DFT results

ScYGeSiO7 in #1 was studied in GGA-PBE (remark: doubtful), where its harmonic mean of the directional hole effective masses equals 2.463 m0. a (010)-oriented In$_{3}$PSb$_{2}$ surface in Imm2 (20.1 Å thick film) was studied in GGA-PBEsol, where its mean nearest-neighbour distance equals 2.642 Å, its film thickness (nucleus to nucleus) equals 18.38 Å and its minimum interatomic distance equals 2.526 Å. a (100)-oriented BaNbMnAs$_{2}$ surface in I-4m2 (4.0 Å thick film) was studied in GGA-PBE, where its net magnetization equals 0.39 μB/atom. Within r2SCAN+rVV10, Ge substituting for In (site 1 of 4) in In4AlSb5 in Cm (1 in 12) (remark: doubtful: it includes the strain energy of another functional's geometry) is found to have a substitution energy of 1.16 eV. Within GGA-PBEsol, the Mn$_\text{Cu}$ defect (site 2 of 4) in Au$_{3}$Ag$_{2}$Cu$_{7}$ in P-4m2 (7.14% Mn doping) is found to have a cell length a of 3.787 Å, a unit-cell parameter c of 11.57 Å, an average distance from the dopant site to its 12 nearest neighbors of 2.733 Å and a relative change in volume per atom of 0.876 %. a (010)-oriented ordered Zr$_{0.5}$Ti$_{0.5}$Si surface in P2$_{1}$/m (7.4 Å thick film) was studied in GGA-PBEsol, where its mean nearest-neighbour distance equals 2.493 Å, its film thickness (nucleus to nucleus) equals 5.705 Å and its minimum interatomic distance equals 2.370 Å. A neutral Li interstitial in beta-Sn3N4 in P63/m (28-atom cell) was studied in GGA-PBE (remark: doubtful), where its total spin moment m$_{s}$ of the cell equals 0.005 μ_B and its maximum local spin moment equals 0.000 μ_B. The Ge$_\text{As}$ defect (next to 1 As, 2 Ni and 1 Pt) in NiPtAs$_{4}$ in P2$_{1}$/c (1 of 16 replaced) was studied in GGA-PBE (remark: doubtful: it includes the strain energy of another functional's geometry), where its substitution energy equals 0.37 eV. Within GGA-PBE, the O$_\text{C}$ defect (4-fold site) in Al$_{6}$C$_{3}$N$_{2}$ in R-3m (11.1% O doping) is found to have a theoretical largest gap near E$_{F}$ of 1.715 eV and a theoretical gap between the highest occupied and lowest unoccupied levels of 0.000 eV. Within r²SCAN, the Pb$_\text{In}$ defect (site 2 of 3) in ordered In$_{0.6}$Al$_{0.4}$As in R3m (1 of 12 replaced) is found to have a cell length a of 4.204 Å, a unit-cell parameter c of 51.89 Å, an average distance from the dopant site to its 4 nearest neighbors of 2.751 Å and a relative change in volume per atom of 1.192 %. Within WC, the (001) surface of NiCr2Te4 in C2/m (11.9 Å film) is found to have a density of states at the Fermi energy of 0.852 states/eV per atom, a DOS spin polarization near E$_{F}$ of 16.48 % and a maximum local spin moment of 3.655 μ_B. a (100)-oriented InGa$_{2}$PSb$_{2}$ surface in I-4m2 (8.5 Å thick film) was studied in PET-OMat-S (machine-learned potential), where its surface energy γ equals 0.39 J m⁻².